## (10-11) 1T-silicon ditelluride surface
r2SCAN+D4 results
electron work function: 5.3 eV